First-principles data

Crystal, Functional, ε2^inter(3 eV), ε2^inter(5 eV)
InSc2C MAX phase, r2SCAN meta-GGA, 9.3, 8.1